DFT results

Task: estimate the DD-PBE0 on HSE06 geometries result for Sc on Hf's site next to interstitial H in monoclinic HfO2 [P21/c] (charge -1, spin 1/2, about C1 symmetry, nucleus: Hf with 7 O at 2.08 to 2.24 Å, 3.34 Å from the atom with the most spin) (remark: hardly checked against measurements for such a metal; this charge is never the stable one; the orbital term is left out, and may be large; the isotropic part lacks core polarization).
Answer: isotropic component of the ¹⁷⁷Hf hyperfine tensor -12.9 MHz and ¹⁷⁷Hf dipolar HFC A_dip (A∥ = A_iso + 2A_dip) 4.63 MHz